{"compound": "V4Mo", "space_group": "R-3m, #166", "method": "HSE06 hybrid DFT", "average DOS within approximately ±0.2 eV of the Fermi level [states/eV per atom]": 1.004}
{"compound": "NaLiO", "space_group": "F-43m, #216", "method": "DFT (PBEsol)", "ΔE_f [eV atom⁻¹]": -1.43}